Computed values

A C atom (in C3H8N; bonded to 3 H and C) of the adsorbed product of the step Hf(NEtMe)4 → Hf(NEtMe)3* + NEtMe* on bare α-quartz SiO2(0001), closed by siloxane bridges (coverage 0.70 per nm²) was studied in PBEsol ΔSCF on r²SCAN+rVV10 geometries (remark: its lab check passed, but had no case like this; the product may have lower forms), where its core-level C 1s binding energy (from the vacuum level of the adsorbate-free surface, calibrated to one measured line) equals 290.84 eV.
Within RPBE ΔSCF on r²SCAN+rVV10 geometries, a C atom (in C8H22N2Si; bonded to 3 H and C; C-C 1.52 Å; one of 5 alike) of reacted SiH2(NHtBu)2 (turned into C8H23N2Si (with H from the slab, on Ru)) on H-covered Ru(0001) (θ = 1 ML, fcc sites) (adsorption density 0.63 nm⁻²) (remark: its lab check passed, but had no case like this; other products may be lower; the hole is probably overscreened in this small cell) is found to have a core-level C 1s binding energy (from the Fermi level, calibrated to one measured line) of 285.37 eV.
A C atom (in C8H12Pt; bonded to H and 2 C, and to N of the surface) of reacted Pt(MeCp)Me3 (split into C9H15Pt (on N and Si) and H (on N)) on clean (0001) surface of β-Si₃N₄ (adsorption density 0.67 nm⁻²) was studied in PBEsol ΔSCF on r²SCAN+rVV10 geometries (remark: its lab check passed, but had no case like this; the surface is metastable, as it has a lower form; other products may be lower), where its core-level C 1s binding energy (from the vacuum level of the adsorbate-free surface, calibrated to one measured line) equals 291.66 eV.
A C atom (bonded to 3 H and N; one of 6 alike) of intact adsorbed Al(NMe2)3 on hydroxylated (-111) face of monoclinic-phase HfO₂ bearing 2.3 terminal and 2.3 bridging OH groups per square nanometer (adsorption density 0.76 nm⁻²) was studied in HSE06 ΔSCF on r²SCAN+rVV10 geometries (remark: its lab check passed, but had no case like this), where its core-level C 1s binding energy (from the vacuum level of the adsorbate-free surface, calibrated to one measured line) equals 289.74 eV.